First-principles data

gas-phase formation of TiH$_{3}$Br and SiH$_{3}$Br from TiH$_{2}$Br$_{2}$ and SiH$_{4}$ via ligand exchange
functional: ωB97X-D3(BJ)
Ti-H bond length in the first product (bond formed by the reaction): 1.68 Å
MBO of the newly formed Ti–H bond in product 1: 0.97
charge on Ti in the first product from Hirshfeld population analysis: 0.49 e
new Si–Br bond length in the second product: 2.21 Å
Si-Br Mayer BO (bond formed, product 2): 1.13
net charge on Si in the second product from Hirshfeld population analysis: 0.31 e